First-principles data

Q: What does PBE0-D3(BJ) give for the gas-phase reaction ZnCl(OAc) → ZnCl + OAc?
A: The shortest Zn–O bond distance to the departing ligand in the reactant is 2.000 Å, the maximum Zn–O bond distance to the dissociating ligand in the undissociated reactant is 2.003 Å, the overall Wiberg-Mayer bond order between the leaving ligand and the rest of the complex is 0.42, the Bader charge of the leaving ligand in the reactant is -0.65 e and the electronic dissociation energy to unrelaxed fragments is 423 kJ/mol.

Q: What does HSE06 (partly with r²SCAN force constants) + T-matrix and Boltzmann transport give for F on O's site in ZnInGaO4 [R3m] (ordered model, (1 Ga + 3 Zn)-coordinated O site, charge +1, no free-carrier scattering, averaged over directions) (remark: the same calculation in r2SCAN missed its lab check on dopants that give free carriers; the defect's scattering is probably a little low; the real, disordered material conducts heat much less well)?
A: The defect concentration nd that lowers κL by 10% at 300 K is 6.5e+19 cm^-3.